DFT results

Compound  Functional  Remark  lg(k_rev/s⁻¹) at 300 °C, site-normalised, unit coverages
reaction Ru(EtCp)2* → Ru(cyclo[C(CHCH3)CHCHCHCH])(EtCp)* + H* on Ru(10-11)  harmonic transition-state theory on optB88-vdW//rev-vdW-DF2  the same calculation in rev-vdW-DF2 missed its lab check on barriers; an adsorbate's ring lies on the surface, and has nearly left its metal  -15.0